Computed values

Crystal & Symmetry & Theory & Electron effective mass [m₀] \\
\hline
Cs2H6IrK & #225 & PBEsol & 0.83 \\